Calculated properties

- bare (010) surface of NiSi (space group Pnma, b < a and b < c), surface Ni atom (bonded to 5 Si, and to Ga of the adsorbate; 0.1 Å below the adsorbate-free surface's top heavy atom) beside intact adsorbed GaMe3, surface coverage 0.89 nm⁻²: RPBE ΔSCF on r²SCAN+rVV10 geometries (remark: its lab check passed, but had no case like this; the thin slab distorts; the surface is metastable, as it has a lower form; its calibration, in a metal, may not carry over; at best metastable, as a reacted form is lower) Ni 2p3/2 binding energy (referenced to the Fermi level, calibrated to one measured line) 853.10 eV
- bare NiAl(110) surface, surface Ni atom (bonded to 6 Al and 4 Ni, and to Al of the adsorbate; 0.2 Å below the adsorbate-free surface's top heavy atom) beside intact adsorbed AlMeCl2, surface coverage 1.08 nm⁻²: RPBE ΔSCF on r²SCAN+rVV10 geometries (remark: its lab check passed, but had no case like this) Ni 2p3/2 binding energy (referenced to the Fermi level, calibrated to one measured line) 853.14 eV, binding energy offset of the nickel 2p3/2 photoemission peak from the substrate's own peak 0.27 eV